Simulation summary

According to revTPSS, tetragonal Hf2CN (P4/mmm, #123) (-2.4% biaxial strain in the (001) plane, other dimensions held) has a density of electronic states g(E) within roughly 0.2 eV on either side of the Fermi level of 0.210 states/eV per atom, a mean carrier speed at the Fermi energy of 9.274 10⁵ m/s, an E_strain of 32.74 meV atom⁻¹ and an average in-plane stress (σxx + σyy)/2 (tensile > 0) of -19.44 GPa.

According to GGA-PBE, orthorhombic Ge8SiC (Imm2, #44) has a density of electronic states g(E) within roughly 0.2 eV on either side of the Fermi level of 0.105 states/eV per atom.

According to GGA-PBEsol, orthorhombic CuAs2 (Pnnm, #58) has a density of electronic states g(E) within roughly 0.2 eV on either side of the Fermi level of 0.431 states/eV per atom.

According to r²SCAN, rhombohedral TiWN2 (R-3m, #166) has a density of electronic states g(E) within roughly 0.2 eV on either side of the Fermi level of 0.504 states/eV per atom and a mean carrier speed at the Fermi energy of 6.006 10⁵ m/s.

At the BLYP level, tetragonal Ni2NH (P-4m2, #115) (remark: doubtful) shows a density of electronic states g(E) within roughly 0.2 eV on either side of the Fermi level of 0.284 states/eV per atom.

At the GGA-PBEsol level, Sn4Ge3Si3 (Imm2) (remark: doubtful) shows a density of electronic states g(E) within roughly 0.2 eV on either side of the Fermi level of 0.063 states/eV per atom.

At the SCAN level, B1 HfN shows a density of electronic states g(E) within roughly 0.2 eV on either side of the Fermi level of 0.292 states/eV per atom and a mean carrier speed at the Fermi energy of 11.29 10⁵ m/s.

At the RPBE level, C11b Cr2Al (I4/mmm, #139) (+2% uniaxial strain along [110]) shows a density of electronic states g(E) within roughly 0.2 eV on either side of the Fermi level of 0.899 states/eV per atom, a mean carrier speed at the Fermi energy of 2.569 10⁵ m/s, an E_strain of 4.224 meV atom⁻¹ and a stress along the uniaxial loading direction (positive for tension) of 5.447 GPa.

According to GGA-PBE, B2 IrAl (Pm-3m, #221) (remark: doubtful) has a density of electronic states g(E) within roughly 0.2 eV on either side of the Fermi level of 0.267 states/eV per atom and a mean carrier speed at the Fermi energy of 4.558 10⁵ m/s.

At the GGA-PBE level, orthorhombic FeNiB2 (Amm2, #38) (-1.2% uniaxial strain along [010]) shows a density of electronic states g(E) within roughly 0.2 eV on either side of the Fermi level of 0.402 states/eV per atom, a mean carrier speed at the Fermi energy of 3.279 10⁵ m/s, a spin polarisation in the vicinity of the Fermi level of 12.20 % and a max. atomic spin moment ms of 1.017 Bohr magnetons.

According to GGA-PBE, tetragonal Pd5B (I4/mmm, #139) (+2.4% uniaxial strain along [110], other dimensions held) has a density of electronic states g(E) within roughly 0.2 eV on either side of the Fermi level of 0.730 states/eV per atom, an E_strain of 6.335 meV atom⁻¹ and a stress along the uniaxial loading direction (positive for tension) of 5.837 GPa.

According to r2SCAN+rVV10, cubic W2Pt (Fm-3m, #225) (on the lattice of W2Ni) has a density of electronic states g(E) within roughly 0.2 eV on either side of the Fermi level of 0.864 states/eV per atom and a mean carrier speed at the Fermi energy of 5.680 10⁵ m/s.

At the LAK level, MnB2VO6 (R-3) (+3.38% shear strain between [11-20] and [1-100]) shows a density of electronic states g(E) within roughly 0.2 eV on either side of the Fermi level of 0.302 states/eV per atom, a spin polarisation in the vicinity of the Fermi level of 100 % and a max. atomic spin moment ms of 4.213 Bohr magnetons.

According to GGA-PBE, cubic Rb2NbCl6 (Fm-3m, #225) has a density of electronic states g(E) within roughly 0.2 eV on either side of the Fermi level of 0.888 states/eV per atom.

According to revTPSS, tetragonal PtZnSeTe (P4/mmm, #123) has a density of electronic states g(E) within roughly 0.2 eV on either side of the Fermi level of 0.308 states/eV per atom and a mean carrier speed at the Fermi energy of 10.26 10⁵ m/s.

At the rSCAN level, Ru3Co4Ni (Amm2) (on the lattice of Fe3Co4Ni) shows a density of electronic states g(E) within roughly 0.2 eV on either side of the Fermi level of 0.813 states/eV per atom, a spin polarisation in the vicinity of the Fermi level of 4.15 % and a max. atomic spin moment ms of 1.722 Bohr magnetons.

According to vdW-DF2, hexagonal ScBN2 (P-6m2, #187) has a density of electronic states g(E) within roughly 0.2 eV on either side of the Fermi level of 0.318 states/eV per atom and a mean carrier speed at the Fermi energy of 1.886 10⁵ m/s.

At the GGA-PBE level, PdBi (P63/mmc) shows a density of electronic states g(E) within roughly 0.2 eV on either side of the Fermi level of 0.484 states/eV per atom and a mean carrier speed at the Fermi energy of 8.306 10⁵ m/s.

According to GGA-PBE, Pd4SiGe3 (Pm) has a density of electronic states g(E) within roughly 0.2 eV on either side of the Fermi level of 0.289 states/eV per atom.

According to GGA-PBEsol, CuTiO2 (R-3m) (+1.5% biaxial strain in the (0001) plane) has a density of electronic states g(E) within roughly 0.2 eV on either side of the Fermi level of 0.630 states/eV per atom, a mean carrier speed at the Fermi energy of 2.690 10⁵ m/s, an E_strain of 3.543 meV atom⁻¹ and an average in-plane stress (σxx + σyy)/2 (tensile > 0) of 3.434 GPa.

At the MS2 level, cubic NaIn (Fd-3m, #227) shows a density of electronic states g(E) within roughly 0.2 eV on either side of the Fermi level of 0.245 states/eV per atom and a mean carrier speed at the Fermi energy of 7.452 10⁵ m/s.

According to LAK, rhombohedral TiMoN2 (R-3m, #166) has a density of electronic states g(E) within roughly 0.2 eV on either side of the Fermi level of 0.484 states/eV per atom and a mean carrier speed at the Fermi energy of 5.525 10⁵ m/s.

According to GGA-PBE, orthorhombic RuCo7 (Amm2, #38) (+2% uniaxial strain along [010]) has a density of electronic states g(E) within roughly 0.2 eV on either side of the Fermi level of 1.089 states/eV per atom, a spin polarisation in the vicinity of the Fermi level of -41.12 %, a max. atomic spin moment ms of 1.678 Bohr magnetons, an E_strain of 4.274 meV atom⁻¹ and a stress along the uniaxial loading direction (positive for tension) of 6.249 GPa.

At the r²SCAN level, cubic YAg4In (F-43m, #216) (-1.5% biaxial strain in the (001) plane) (remark: doubtful) shows a density of electronic states g(E) within roughly 0.2 eV on either side of the Fermi level of 0.063 states/eV per atom.